Computed values

Q: What does r2SCAN give for spinel Co3Se4 [No. 227] (remark: the magnetic order is undecided)?
A: The largest atomic moment is 2.04 μB and the magnetisation is 0.00 T.

Task: estimate the r2SCAN+U result for Ga1 O6 V3 [No. 206].
Answer: volume 10.3 Å³/atom

Task: estimate the r2SCAN result for barium monoferrite (BaFe2S4) [I4/m].
Answer: bulk modulus 31 GPa

Q: What does r2SCAN+U give for Ge1 In2 Ni1 O6 [No. 7]?
A: The net moment is 0.00 μB/atom.

Task: estimate the r2SCAN result for B20 P20 Si1 [No. 119].
Answer: shear modulus 169 GPa and Young's modulus 379 GPa

Task: estimate the r2SCAN result for the (211) surface of LuCo3Cr4O12 [Im-3] (remark: may be polar).
Answer: surface energy 1.65 J/m2

Q: What does r2SCAN give for Al9 Ga6 Ni1 Sc16 [No. 225]?
A: The net moment is 0.00 μB/atom.

Task: estimate the r2SCAN+rVV10 result for LaBiPdS5 [P21/c].
Answer: energy of formation -1.01 eV/atom

Task: estimate the PBEsol result for Fe2Co5Ga [P4/mmm].
Answer: net moment 1.60 μB/atom

Task: estimate the r2SCAN result for As2 Ba1 O5 Zn1 [No. 63].
Answer: net moment 0.00 μB/atom

Task: estimate the r2SCAN result for C3 Nb3 Pd4 [No. 139].
Answer: density 9.11 g/cm³, energy above competing phases 213 meV/atom, cohesive energy 6.10 eV/atom and states at Fermi level 0.42 per eV per atom

Task: estimate the r2SCAN result for Ni4 Sb3 Te2 [No. 166].
Answer: energy of formation -0.18 eV/atom